Compound, Space group, System, Functional, Remark, Result
Cr2TiTe2Se2, Cm, 1 + 1 superlattice, DFT (r2SCAN), -, ρ_calc 5.865 g/cm³; mean nearest-neighbour (NN) spacing 2.618 Å; unit-cell edge length a 14.08 Å; lattice parameter b 3.792 Å; unit cell dimension c 6.792 Å; β (conventional cell) 118.1 degrees
Nb₂Cr₃Co intermetallic, R3̄m, -, DFT (LDA), -, "near-Fermi-level density of states (DOS, window half-width ≈ 0.4 eV) 1.348 states/eV per atom"
AgCuAl₂Se₂Te₂, C2, -, PET-OMat-S+D3(BJ) (machine-learned potential), -, bulk modulus 57 GPa
manganese iron boride MnFeB, P4/nbm, 2 + 2 superlattice, DFT-PBEsol, -, volume 8.5 Å³ per atom
ordered KAu₂As₀.₅P₀.₅, Pc, 2 + 2 superlattice, PET-OMat-S (machine-learned potential), doubtful: it relaxed to a cell whose proportions differ from the given one's by over 8%, bulk modulus 24 GPa
ordered TiFeIrAl₀.₅Ga₀.₅, P4̄m2, 2 + 2 superlattice, DFT (r2SCAN), -, volume 13.2 Å³ per atom
NbNiPt intermetallic, Pmmn, 2 + 2 superlattice, BLYP, -, "near-Fermi-level density of states (DOS, window half-width ≈ 0.4 eV) 0.762 states/eV per atom"
ordered Mn₂CoSn₀.₅Si₀.₅, P4̄m2, 2 + 2 superlattice, MACE-MPA-0 (machine-learned potential), -, enthalpy of formation -0.16 eV per atom
CoPdMnNi intermetallic, R3̄m, 2 + 2 superlattice, PBEsol+DMFT, -, largest screened d-shell local moment in the paramagnetic phase 3.052 μB; largest equal-time local magnetic moment of any d shell 3.349 μB
ordered Hf₀.₅Ti₀.₅I₂.₅Br₀.₅, Cm, 1 + 1 superlattice, TM, "doubtful: the k-mesh, or the interpolation on it, may be too coarse", spin polarization ratio near the Fermi energy 54.46 %; max. atomic spin moment ms 0.724 μB
LaAu₂Sn₂ intermetallic, P4/nmm, -, PET-MAD-S 1.6 (machine-learned potential), -, enthalpy of formation -0.64 eV per atom
ordered Rb₀.₅K₀.₅NbO₃, Amm2, 2 + 2 superlattice, hybrid DFT (HSE06), -, ρ_calc 5.056 g/cm³; mean nearest-neighbour (NN) spacing 2.056 Å; unit-cell edge length a 15.80 Å; lattice parameter b 5.792 Å; unit cell dimension c 5.832 Å; mean nearest-neighbour (NN) distance of potassium for a coordination number of 12 2.860 Å